Pd<sub>3</sub>CaSi<sub>2</sub> (space group Imm2, No. 44) by PBEsol → lattice parameter a 7.149 Å, b-axis length 9.802 Å, c lattice constant 5.635 Å
W<sub>4</sub>S<sub>4</sub>Te<sub>3</sub>Se (space group Cm, No. 8) by r²SCAN+D3(BJ) (remark: doubtful: the gap is so narrow that the bands may be inverted) → CBM effective mass 0.40 m0
Al<sub>2</sub>ZnAg<sub>9</sub> (space group P4/mmm, No. 123) by HSE06 → N(E) within ~0.4 eV of E<sub>F</sub> 0.252 states/eV per atom
CuInTe2 (space group I-42d), Cr substituting for In, 1 in 8 by PBEsol → total spin magnetic moment of the cell 2.998 Bohr magnetons, largest single-site spin moment (m<sub>max</sub>) 3.295 Bohr magnetons
Ag<sub>2</sub>Te<sub>2</sub>S (010) surface (space group C2/m, No. 12), 8.5 Å thick film by LDA (remark: doubtful: it includes the strain energy of another functional's geometry) → specific surface energy 0.46 J m-2
HfTi2Al2, (100) film, about 7 Å thick (on the ordered crystal's own axes), with Mg for the outermost Al by LDA (remark: doubtful) → N(E) within ~0.2 eV of E<sub>F</sub> 1.452 states/eV per atom
Ga<sub>3</sub>ZnZr<sub>2</sub> (space group R-3m, No. 166), substitutional Ti on the Zr site (Ti<sub>Zr</sub>), 1 in every 8 substituted by PET-MAD-S 1.6 (machine-learned potential) → substitutional energy 0.68 eV
Co2NiGa3 (space group P4/mmm), (110) surface, 3.9 Å film by HISS → theoretical band gap E<sub>g</sub> 0.00 eV
Al<sub>6</sub>InP<sub>4</sub>As<sub>3</sub> (space group R3m, No. 160), substitutional Si on the P site (Si<sub>P</sub>) (site 3 of 4), 1 in every 12 substituted by r²SCAN → substitutional energy 2.55 eV
InAgKCl<sub>6</sub> (space group C2, No. 5) by PBEsol → lowest optical-branch frequency at the BZ center (negative for an imaginary mode) 41.49 cm-1
GaRu<sub>4</sub>Ti<sub>5</sub> (space group P4/mmm, No. 123), substitutional Sn on the Ga site (Sn<sub>Ga</sub>), 1 in every 4 substituted by HSE06 → substitutional energy 1.31 eV
La5In3 (space group I4/mcm) by r²SCAN+SOC (remark: doubtful: it includes the strain energy of another functional's geometry) → enthalpy of formation -0.55 eV per atom